CdMg4O6Zn (space group P-3m1) by DFT (LDA) -> mean atomic volume 9.6 Å^3/atom
CdIn3Rh2 (space group Fmmm) by DFT-PBEsol -> calculated electronic band gap 0.00 eV
27R-SiC (space group R3m), -1.6% biaxial strain in the (0001) plane by MACE-MPA-0+D3(BJ) (machine-learned potential) -> energy difference ΔE with respect to the unstrained lattice 9.833 meV per atom, mean biaxial stress (tension positive) -9.789 GPa
CaGe2NiSi (space group I4mm) by PBEsol+DMFT -> largest lasting magnetic moment of any d shell in the paramagnetic regime 0.032 μ_B, maximum short-time (τ = 0) d-shell moment 0.963 μ_B, quasiparticle mass enhancement 1/Z 1.057